Simulation summary

| compound | symmetry | case | method | remark | result |
|---|---|---|---|---|---|
| one Ti atom filling a single Co vacancy 0.9 Å beneath the Co/Si-terminated (100) facet of CoSi | - | - | RPBE on rescaled rev-vdW-DF2 geometries | the same calculation in rev-vdW-DF2 missed its lab check on pure metals | segregation energy (from the like site 4.3 Å deep, negative if this site is favored) -1.26 eV |
| C in place of one N atom in the top plane of the N-terminated ε-TaN(10-11) surface | - | - | rev-vdW-DF2 | this method missed its lab check on pure metals; reference state: run without spin, though it may be magnetic | segregation energy (from the like site 4.8 Å deep, negative if this site is favored) 0.90 eV |
| elemental ruthenium | Fm-3m, #225 | Ru-site Os at the (111) ISF | PBEsol on rescaled r2SCAN geometries (VASP) | not checked against measurements | segregation energy (on the site nearest the fault plane, negative if bound) 0.001 eV |
| carborundum | F-43m, #216 | He interstitial at the (111) intrinsic stacking fault, net charge 0 e | PBEsol on rescaled r2SCAN geometries (VASP) | not checked against measurements | segregation energy (on the lowest site in the fault, negative if bound) -0.538 eV |
| germanium | Fd-3m, #227 | Ge-site Sb at the (111) ISF, net charge +1 e | PBEsol on rescaled r2SCAN geometries (VASP) | not checked against measurements | segregation energy (on the site nearest the fault plane, negative if bound) -0.066 eV |
| wolfram | Im-3m, #229 | Mn substituting for W at the unstable stacking fault for 1/2[11-1] slip on (112) | PBEsol on r2SCAN geometries | not checked against measurements; this method finds another magnetic state | segregation energy (on the site nearest the fault plane, negative if bound) -0.496 eV |
| aluminium nitride | P6$_3$mc, #186 | substitutional Si on the N site at the (10-10) IDB*, net charge -1 e | HSE06 on r2SCAN geometries | not checked against measurements | segregation energy (on the site nearest the fault plane, negative if bound) 0.070 eV; segregation energy (on the lowest site near the fault, negative if bound) -0.014 eV |
| nickel monoaluminide | Pm-3m, #221 | substitutional Mn on the Ni sublattice at an anti-phase boundary on (110), 1/2[1-11] shift, after a sideways translation away from the ideal geometry | DFT-r2SCAN | not checked against measurements | segregation energy (on the site nearest the fault plane, negative if bound) -0.289 eV |
| Mo filling a single Ni vacancy 0.7 Å beneath the δ-Ni$_2$Si(100) surface with Ni termination | - | indexed with b < a < c | rev-vdW-DF2 | this method missed its lab check on pure metals | segregation energy (from the like site 3.8 Å deep, negative if this site is favored) 0.51 eV |
| Ta in place of one Cu atom 1.0 Å below the Al-terminated θ-CuAl2(001) surface | - | - | rev-vdW-DF2 | this method missed its lab check on pure metals; reference state: a whole plane shifted sideways, so it may depend on the slab's size | segregation energy (from the like site 3.5 Å deep, negative if this site is favored) -0.74 eV |
| elemental silicon | Fd-3m, #227 | He interstitial at the (111) intrinsic stacking fault, net charge 0 e | PBEsol on rescaled r2SCAN geometries (VASP) | not checked against measurements | segregation energy (on the lowest site in the fault, negative if bound) -0.296 eV |
| iridium | Fm-3m, #225 | Mo substituting for Ir at the unstable stacking fault for 1/6[11-2] slip on (111) | PBEsol on r2SCAN geometries | not checked against measurements | segregation energy (on the site nearest the fault plane, negative if bound) 0.053 eV; segregation energy (on the lowest site near the fault, negative if bound) -0.151 eV |
| Pt | Fm-3m | Sc on Pt's site at the intrinsic stacking fault on (111) | DFT-r2SCAN | not checked against measurements | segregation energy (on the site nearest the fault plane, negative if bound) -0.085 eV; segregation energy (on the lowest site near the fault, negative if bound) -0.120 eV |
| aluminium | Fm-3m, #225 | Al-site Y at the (111) ISF | PBEsol on rescaled r2SCAN geometries (VASP) | not checked against measurements | segregation energy (on the site nearest the fault plane, negative if bound) -0.252 eV |
| indium monophosphide | F-43m, #216 | As_P at the (111) CTB, rotational twin, defect charge q = 0 | HSE06 on r2SCAN geometries | not checked against measurements | segregation energy (on the site nearest the fault plane, negative if bound) -0.001 eV |
| gallium(III) antimonide | F-43m, #216 | substitutional Si on the Sb sublattice at an anti-phase boundary on (110), net charge -1 e | PBEsol on rescaled r2SCAN geometries (VASP) | not checked against measurements | segregation energy (on the site nearest the fault plane, negative if bound) -0.111 eV |
| zinc monoselenide | F-43m, #216 | Fe_Zn at the (111) CTB, rotational twin, defect charge q = +1 | HSE06 on r2SCAN geometries | not checked against measurements | segregation energy (on the site nearest the fault plane, negative if bound, from the side of the polar fault on which the guest's energy is lower) -0.001 eV |
| gallium monophosphide | F-43m, #216 | substitutional Al on the Ga sublattice at an anti-phase boundary on (110), translated along the interface relative to the ideal geometry, total charge 0 | r2SCAN (VASP) | not checked against measurements | segregation energy (on the site nearest the fault plane, negative if bound) 0.329 eV; segregation energy (on the lowest site near the fault, negative if bound) 0.003 eV |
| molybdenum | Im-3m, #229 | As substituting for Mo at the unstable stacking fault for 1/2[1-11] slip on (110) | DFT-r2SCAN | not checked against measurements; the reference site may not be converged | segregation energy (on the site nearest the fault plane, negative if bound) -0.948 eV; change in the fault energy per 1% of sites (estimated for a dilute random solution) -41.9 mJ/m² |
| titanium(III) nitride | Fm-3m, #225 | Si substituting for Ti at the unstable stacking fault for 1/2[1-10] slip on (110) | DFT-r2SCAN | not checked against measurements; the reference site may not be converged | segregation energy (on the site nearest the fault plane, negative if bound) -0.366 eV |
| zinc monoxide | P6$_3$mc, #186 | Ag substituting for Zn at a prismatic stacking fault (PSF) on (11-20), fault vector 1/2[1-101], defect charge q = -1 | PBEsol on r2SCAN geometries | not checked against measurements | segregation energy (on the site nearest the fault plane, negative if bound) -0.323 eV |
| indium mononitride | P6$_3$mc, #186 | Ga_In at the (0001) I1 stacking fault, net charge 0 e | HSE06 on r2SCAN geometries | not checked against measurements | segregation energy (on the site nearest the fault plane, negative if bound) 0.020 eV; segregation energy (on the lowest site near the fault, negative if bound) 0.000 eV |
| RuAl | Pm-3m | Fe on Al's site at the antiphase boundary on (112), with a shift of 1/2[11-1], after sliding sideways from the ideal structure | PBEsol on r2SCAN geometries | not checked against measurements | segregation energy (on the site nearest the fault plane, negative if bound) -0.295 eV |
| gallium mononitride | P6$_3$mc, #186 | substitutional Mg on the Ga site at the (10-10) IDB*, net charge -1 e | HSE06 on r2SCAN geometries | not checked against measurements | segregation energy (on the site nearest the fault plane, negative if bound) -0.092 eV |